DFT results

- the gas-phase dissociative electron attachment e⁻ + IrOBr2 → IrBr2⁻ + O: ωB97M-V//ωB97X-D3(BJ) (remark: not checked against measurements; includes a large, rough spin-orbit shift) thermochemical threshold energy at 0 K 0.86 eV
- the gas-phase oxidative addition Pt(CH3)2(CO) + HCl → PtH(CH3)2Cl(CO): CCSD(T)//ωB97X-D3(BJ) (remark: the same calculation in ωB97M-V missed its lab check on transition metals' reaction enthalpies; a species has a lower, rearranged form) reaction enthalpy at 298 K -49.2 kJ/mol
- SiH<sub>4</sub> adsorption on AlN(10-10) bearing Al–NH<sub>2</sub> and N–H terminations, one per top atom, 1.08 intact molecules per nm²: r2SCAN+rVV10 net Bader charge on the adsorbate -0.02 e, vacuum level shift on adsorption 0.15 eV
- low-density non-crystalline InGaZnO<sub>4</sub> (mass density 5.53 g/cm³), O atom (bonded to 3 In; 2.90 Å from the defect) at interstitial H (charge -1; as H on metal; nearest metals In at 1.9 Å, In at 2.3 Å, Ga at 3.2 Å, In at 3.2 Å and In at 3.3 Å): DFT (r2SCAN) (remark: not checked against measurements; a learned potential made the glass; usually not the lowest form at this charge; without the cell's charged background, about 0.2 eV higher per unit of positive charge; with the core hole its sign may differ) initial-state O 1s binding-energy shift (relative to its element's mean in the defect-free film) -0.49 eV, initial-state O 1s binding-energy shift (relative to the same atom without the defect) -0.23 eV
- sinoite (Si<sub>2</sub>N<sub>2</sub>O), B interstitial defect (B<sub>i</sub>), ground-state configuration along the migration path: DFT (r2SCAN) (remark: not checked against measurements) relaxation volume (charge -1, Fermi level at the valence band top) 13.1 Å³, relaxation volume (charge -1, Fermi level at the conduction band bottom) 2.5 Å³
- hydroxylated bixbyite In<sub>2</sub>O<sub>3</sub>(111) surface with a bridging OH density of 3.4 nm⁻², reaction OH* + MeSO3H → O3SMe* + H2O (surface group's replacement), 1.78 nm² surface cell: r2SCAN+rVV10 (remark: the saddle covers only a later part of the step) Bader charge of the reacting H atom at the transition state 0.66 e
- the reactant complex of the gas-phase reaction CH3CH2OH + Si(O)(OSiH3)3 → CH3CHOH + Si(OH)(OSiH3)3, doublet; second reactant: a molecular model of a non-bridging oxygen, which is an Si-O radical; surface modeled: silica: ωB97M-V//ωB97X-D3(BJ) (remark: not checked against measurements) enthalpy at 298 K relative to the separated reactants -37.7 kJ/mol
- isolated Ca⁰–Au⁰ atom pair, energies in the center-of-mass system, collision at zero impact parameter, lowest state found: scalar-relativistic MP2 (remark: not checked against measurements) distance of closest approach (at 1 eV) 1.935 Å, distance of closest approach (at 3 eV) 1.828 Å, distance of closest approach (at 10 eV) 1.622 Å, distance of closest approach (at 30 eV) 1.380 Å, distance of closest approach (at 100 eV) 1.102 Å
- Si dangling bond (backed by two Si and one O) near the interface of SiO2 on Si(001) (model 3), 0.7 Å into the Si from interface 2, total charge 0, reaction: Si• + H2 → Si-H + H: hybrid DFT (HSE06) (remark: one path at one site in one model; the released atom ends up bonded, not free; this method missed its lab check) forward barrier 0.47 eV, reverse barrier 0.49 eV, reaction energy (final less initial state) -0.01 eV
- Σ11(332)[1-10] symmetric tilt boundary in an fcc Ir bicrystal: RPBE (remark: the same calculation in r2SCAN missed its lab check) grain boundary energy 1.314 J/m²
- the gas-phase reaction [MoBr5]2 → 2 MoBr5: r2SCAN-D4//PBE0-D3(BJ) (remark: not checked against measurements; a ground state's spin is unsure) dissociation enthalpy at 298 K 44.5 kJ/mol
- tetragonal CuAl<sub>2</sub> in I4/mcm, tetragonal, Br trapped at a vacancy of Al, bromine with 6 Al and 4 Cu in its coordination shell: DFT (r2SCAN) Bader charge of Br -0.96 e, Bader volume of Br 23.9 Å³
- TiO<sub>2</sub>:Al (rutile, 2 Al_Ti + 1 V_O in 8 f.u.), (101) epilayer commensurately strained on MoO<sub>2</sub>, most stable atomic arrangement identified, sp. gr. P1: DFT (LDA) (remark: not checked against measurements) strain energy relative to the stress-free cell 136.9 meV per formula unit, mean in-plane stress (positive if tensile) 12.7 GPa, strain imposed on the film's plane through the basal lattice constant (positive if tensile) 6.89 %, strain imposed on the film's plane through lattice constant c (positive if tensile) -5.78 %
- antipolar orthorhombic (Pbca) ZrO2 with Y on 12.5% of the cation sites and Ta on 12.5% of the cation sites, stress-free, one quasi-random Zr24Y4Ta4O64 cell: DFT (PBEsol) (remark: not checked against measurements) energy relative to the polar Pca21 phase -9.8 meV per formula unit
- bare W(110) versus amorphous Si3N4 with 4.3 NH2 and 4.3 NH per nm², initial uptake of Hf(NO3)4 after the inhibitor (dimethylamino)trimethylsilane (100 Pa; a full layer wherever it stays), precursor at 10 Pa: transition-state theory on rev-vdW-DF2//r2SCAN+rVV10 (no better than guessing on published processes) (remark: this method missed its lab check on sticking probabilities; first steps on ideal surfaces, not a film's selectivity; one patch of a glass that a learned potential made; the slab has a lower form; this approach missed its lab check on selectivity; uptake on Si3N4 may be too high; uptake on W(110) may be too high) log10 of the uptake rate on W(110) over that on Si3N4 (250 °C) 2.7, log10 of the uptake rate on W(110) over that on Si3N4 (350 °C) 3.4
- B1 MgO, Li interstitial defect (Li<sub>i</sub>), defects of charge +1, ignoring scattering from mobile carriers: r2SCAN + T-matrix and Boltzmann transport (remark: this method missed its lab check on dopants that give free carriers; the defect's scattering is probably a little low) threshold defect concentration (lowering the lattice thermal conductivity at 300 K by 10%) 3.9e+19 cm⁻³, threshold defect concentration (lowering the lattice thermal conductivity at 300 K by 50%) 6.3e+20 cm⁻³
- tetragonal (P42/nmc) phase of ZrO<sub>2</sub> with cation-site Sc on 3.12% of cation sites and anion-site Cl on 1.56% of anion sites, relaxed lattice parameters and positions (zero stress), one Zr<sub>31</sub>ScO<sub>63</sub>Cl SQS, no configurational averaging: DFT (PBEsol) (remark: not checked against measurements) mean optical permittivity 5.54
- HCOOH adsorbed on Rh(111) precovered with 9.9 CO per nm², 1.01 nm² cell: rev-vdW-DF2 shortest bond from adsorbate O to surface Rh 2.14 Å, longest O-C bond length within the adsorbate 1.31 Å, C-H bond length within the adsorbate 1.10 Å, O-H bond length within the adsorbate 0.99 Å
- beta-Si3N4 in P63/m, As migration by the vacancy mechanism, path: the lowest for long-range travel along one line, on N's site, paired with a vacancy of N, charge +1: hybrid DFT (HSE06) (remark: not checked against measurements) migration barrier 4.96 eV, migration volume (positive if pressure raises the barrier) 2.4 Å³, slope of the migration barrier with tensile biaxial strain in the (001) plane -59 meV/%, slope of the migration barrier with tensile strain under uniaxial stress along [100] (minimum over orientations) -161 meV/%, slope of the migration barrier with tensile strain under uniaxial stress along [100] (maximum over orientations) 77 meV/%
- deprotonation of [CrCl<sub>3</sub>(H<sub>2</sub>O)<sub>3</sub>] to [CrCl<sub>3</sub>(OH)(H<sub>2</sub>O)<sub>2</sub>]⁻ and H⁺ in aqueous solution: PBE0-D3(BJ)/SMD//B3LYP-D4 with 12 explicit outer waters (remark: the same calculation in ωB97M-V/SMD missed its lab check; the method's mean absolute error on like measurements is 2.2 log units) pKa at 25 °C 6.7
- hexafluorobutadiene adsorbed on amorphous Al2O3 with 7.2 F per nm², 0.90 intact molecules per nm²: RPBE-D3//r2SCAN+rVV10 (remark: not checked against measurements; one small patch, and a learned potential made the glass; the surface is metastable, as it has a lower form) adsorption energy (negative if bound) -0.57 eV
- transition state 2 of the aqueous Si(NHSiH<sub>3</sub>)(NH<sub>2</sub>)<sub>2</sub>-NH<sub>2</sub> + H<sub>3</sub>PO<sub>4</sub> reaction (Si-N cleavage, silicon nitride cluster model), 3 further explicit waters, etchant at 1 mol/L, associative path; at this point: 2 H transfers: B3LYP-D4/C-PCM Si-N distance (bond to the leaving group) 1.972 Å, magnitude of the imaginary frequency 715 cm-1
- α-AlF3(01-12) at its fivefold site, reaction Al(CH3)3* → Al vacancy + Al(CH3)3(g) at a top Al atom (originally bonded to 5 F), 1.92 nm² cell: r2SCAN+rVV10 (remark: not checked against measurements; a state may be metastable; includes a rearrangement of the surface) desorption energy of the etch product 2.45 eV
- MgO/BeO superlattice (rock salt, (001) orientation), alternating 5 and 1 cation layers, zero stress, space group P21, pseudocubic axes with a ≤ b: r2SCAN+rVV10 (remark: not checked against measurements; functionals give different space groups; from finite fields, so perhaps 2-3% low) optical permittivity along a 2.92, optical permittivity along b 2.93, optical permittivity along c 2.99
- yttrium aluminum garnet (Y<sub>3</sub>Al<sub>5</sub>O<sub>12</sub>), La substitutional on Al (LaAl), Wyckoff 16a site, 6-fold coordinated by O, mean neighbour distance 1.92 Å: DD-RSH-CAM (remark: this charge state isn't settled) distance from the La atom to its nearest neighbour, O (charge +2) 2.23 Å, displacement of the La atom from the lattice site (charge +2) 0.19 Å, distance from the La atom to its nearest neighbour, O (charge +1) 2.28 Å, displacement of the La atom from the lattice site (charge +1) 0.17 Å, distance from the La atom to its nearest neighbour, O (charge 0) 2.29 Å, displacement of the La atom from the lattice site (charge 0) 0.00 Å
- gas-phase reaction InMe3 + H2S → InMe2(SH) + CH4: ωB97M-V//PBE0-D3(BJ) (remark: not checked against measurements) reaction enthalpy at 298 K -123.8 kJ/mol, Gibbs energy of reaction at 298 K and 1 bar -121 kJ/mol, Gibbs energy of reaction at 500 K and 1 bar -120 kJ/mol, Gibbs energy of reaction at 700 K and 1 bar -119 kJ/mol
- H-terminated Si(100)-(2×1) (one H per dimer atom), etch step (*Si)2(*SiH)SiF + HF(g) → (*Si)2SiF2 + *SiH2 (HF breaking the Si-Si dimer bond; doped with As; As in place of a subsurface Si, two bonds from the site), 1.18 nm² surface cell: r2SCAN+rVV10 (remark: a state is metallic, and so sensitive to the k-mesh; for very heavy doping, and the dopant's effect is uncertain by about 0.1 eV) zero-point correction to the reaction energy (from the separated reactants to the product) 0.03 eV
- gas-phase ligand exchange Pt(MeCp)(CH3)3 + AlI3 → Pt(MeCp)(CH3)2I + Al(CH3)I2: PBE0-D3(BJ)//ωB97X-D3(BJ) (remark: not checked against measurements) activation enthalpy at 298 K (from separated reactants, singlet path) 43.8 kJ/mol
- uncovered (0001) face of ruthenium, Hf atom (bonded to 4 Br, and to 4 Ru of the surface) of intact adsorbed HfBr4, 0.99 nm⁻² coverage: r2SCAN+rVV10 shortest bond length Hf-Br 2.61 Å, longest bond length Hf-Br 2.83 Å, shortest bond length Hf-Ru (to the surface) 2.53 Å, longest bond length Hf-Ru (to the surface) 3.16 Å, height above the adsorbate-free surface's top heavy atom 2.1 Å
- the gas-phase reaction ZrCp2Cl2 → ZrCp2Cl + Cl: ωB97M-V//PBE0-D3(BJ) (remark: not checked against measurements) bond dissociation enthalpy at 298 K 425.6 kJ/mol, Gibbs energy of reaction at 298 K and 1 bar 382 kJ/mol, Gibbs energy of reaction at 500 K and 1 bar 353 kJ/mol, Gibbs energy of reaction at 700 K and 1 bar 324 kJ/mol
- transition state of the gas-phase ligand exchange Ru(C2H5)Cp(CO)2 + Al(CH3)3 → Ru(CH3)Cp(CO)2 + Al(C2H5)(CH3)2, step 2 of the 2-step path with 2S+1 = 1: ωB97X-D3(BJ) Al-C distance (bond that the reaction forms) 2.06 Å, Al-C Mayer bond order (bond that the reaction forms) 0.67
- clean (110) facet of Mo, reaction MoCp2H2 → MoH(C5H5)2* + H* (MoCp2H2 = bis(cyclopentadienyl)dihydridomolybdenum) at a full inhibitor layer of aniline (bound by aniline → C6H6N* + ½ H2; 2.6 per nm²), 1.54 nm² supercell: rev-vdW-DF2//r2SCAN+rVV10 (remark: not checked against measurements; a spectator ligand has slipped on or left its metal; from a constrained structure, not a true saddle; the inhibitors move aside, over an unknown barrier) transition-state energy (relative to the separated reactants) 2.59 eV, activation barrier (from the adsorbed state) 3.27 eV, shift of the transition-state energy by the inhibitor (inhibited less uninhibited surface, each at its best site) 5.50 eV